MACE-MPA-0 (machine-learned potential) gives Cl substituting for S (site 3 of 4) in VW2NbS8 [Pmm2] (1 in 16) (remark: doubtful: it includes the strain energy of another functional's geometry) a substitution energy of 0.89 eV.

HSE06@PBE predicts that Al$_{4}$AsSb$_{3}$ [#25] has a calculated band gap of 1.41 eV.

DFT (r2SCAN) predicts that a sheet of GeSSe (under -1% of biaxial strain in its plane) (remark: doubtful) has an electron affinity of 5.75 eV.

DFT (PBE) predicts that W$_{4}$GaS$_{8}$ [#216] has a volume of 18.1 Å³ per atom.